{"compound": "TiVSi4", "space_group": "F222", "method": "r2SCAN meta-GGA", "density [g/cc]": 4.43, "signed distance to the hull of all other phases (positive above) [meV per atom]": 29, "atomization energy per atom [eV atom⁻¹]": 5.15, "total density of states (TDOS) at EF [per eV per atom]": 0.31}
{"compound": "CdY3C", "space_group": "Pm-3m", "method": "r²SCAN+rVV10", "density [g/cc]": 5.46, "signed distance to the hull of all other phases (positive above) [meV per atom]": 6, "atomization energy per atom [eV atom⁻¹]": 4.86, "total density of states (TDOS) at EF [per eV per atom]": 0.57}
{"compound": "1T-titanium disulfide", "method": "r²SCAN+rVV10", "density [g/cc]": 3.22, "atomization energy per atom [eV atom⁻¹]": 5.20, "experiment": "density 3.28 g/cm³, cohesive energy 4.94 eV per atom (heats of formation)"}
{"compound": "GaGeTe", "space_group": "R-3m", "method": "r²SCAN+D4", "density [g/cc]": 5.37, "signed distance to the hull of all other phases (positive above) [meV per atom]": -3, "experiment": "density 5.46 g/cm³ (rhombohedral, calculated from lattice parameters, X-ray)"}